Simulation summary

crystal  symmetry  case  method  remark  formation enthalpy [eV]
WMoSeTe3  No. 156  neutral W_Mo defect, 24-atom host supercell, chemical potentials taken from the elemental phases  PBE  doubtful: it includes the strain energy of another functional's geometry  0.4
RbMg4ScAs4  P2/m  neutral Sc-on-Mg antisite (7-fold site), 30-atom cell, from the pure elements  PBE  doubtful: it includes the strain energy of another functional's geometry  -0.4
orthorhombic PdSe2  Pbca  neutral Se vacancy, 24-atom cell, Se-rich  SevenNet-l3i5 (machine-learned potential)  doubtful: it includes the strain energy of another functional's geometry  0.5
In2AlAs3  No. 119  neutral Al_In defect, 30-atom host supercell, chemical potentials taken from the elemental phases  PBE  -  -0.5
wurtzite SiC  -  neutral H_i defect, Si-rich environment, 48 atoms per supercell  MACE-MPA-0 (machine-learned potential)  -  2.1
YPt2Si2  No. 129  neutral Si_Pt defect (4-fold site), 30-atom host supercell, chemical potentials taken from the elemental phases  PBEsol  -  1.3
ordered W0.5Mo0.5Al5  No. 149  neutral V_Al defect (site 5 of 5), 36-atom host supercell, chemical potentials taken from the elemental phases  PBEsol  doubtful: it includes the strain energy of another functional's geometry  2.1
Au2O3  Fdd2  neutral O vacancy (2-fold site), 30-atom cell, Au-rich  AM05  doubtful: it includes the strain energy of another functional's geometry  0.7
Ge2SiN4  No. 122  neutral Li_i defect, 28-atom host supercell, chemical potentials taken from the elemental phases  PBE+D3(BJ)  -  2.4
Ba4Mg2In2Si3Ge  No. 42  neutral Ge_Mg defect (next to 1 Ge and 2 Si), 24-atom host supercell, chemical potentials taken from the elemental phases  r²SCAN  -  -0.2
Zr4Al3  No. 65  neutral Al_Zr defect (8-fold site), Al-rich environment, 28 atoms per supercell  PET-OMAD-S (machine-learned potential)  -  -0.2
ordered In0.5Al0.5As  No. 46  neutral Al_As defect (next to 1 Al and 3 In), 32-atom host supercell, chemical potentials taken from the elemental phases  PBE+D3(BJ)  doubtful: it includes the strain energy of another functional's geometry  2.7
TaSiC2  P3m1  neutral Si vacancy, 36-atom cell, from the pure elements  r²SCAN  -  3.0
half-Heusler YPtBi  -  neutral B_i defect, 24-atom host supercell, chemical potentials taken from the elemental phases  PET-OMat-S (machine-learned potential)  -  3.7
NbWS3Se  No. 1  neutral Nb_W defect (next to 3 S and 3 Se), 24-atom host supercell, chemical potentials taken from the elemental phases  r2SCAN+D3(BJ)+SOC  doubtful: it includes the strain energy of another functional's geometry  -1.0
In6GaAlN8  No. 156  neutral V_N defect (site 3 of 4), 32-atom host supercell, chemical potentials taken from the elemental phases  PBEsol  -  2.1
ordered Ge0.1875Si0.8125  No. 8  neutral V_Si defect (site 12 of 13), Ge-rich environment, 32 atoms per supercell  PBEsol  -  3.0
low cristobalite (SiO2)  -  neutral H_i defect, Si-rich environment, 24 atoms per supercell  AM05  doubtful: it includes the strain energy of another functional's geometry  2.3
MgCdZn2O4  No. 1  neutral Zn_i defect, 32-atom host supercell, chemical potentials taken from the elemental phases  PBEsol  -  2.5
W2MoSi6  No. 21  neutral V_W defect, 36-atom host supercell, chemical potentials taken from the elemental phases  PBEsol  -  2.4
Sn2Si3C4Ge  P3m1  neutral Ge-on-C antisite (next to 1 Si), 40-atom cell, from the pure elements  PBE  -  2.9
PbCdBr4  No. 10  neutral V_Pb defect, 24-atom host supercell, chemical potentials taken from the elemental phases  MACE-MPA-0 (machine-learned potential)  doubtful: it includes the strain energy of another functional's geometry  3.1
TaWMo3P5  No. 156  neutral V_Mo defect (site 1 of 3), 30-atom host supercell, chemical potentials taken from the elemental phases  PBE  doubtful: it includes the strain energy of another functional's geometry  1.9
ordered Hf0.75Zr0.25O2  No. 25  neutral Li_i defect, 24-atom host supercell, chemical potentials taken from the elemental phases  PBEsol  -  2.0